Calculated properties

Task: estimate the PET-OMat-S (machine-learned potential) result for the zirconium tungsten platinum silicide Zr2WPtSi4 in Pm.
Answer: bulk modulus 152 GPa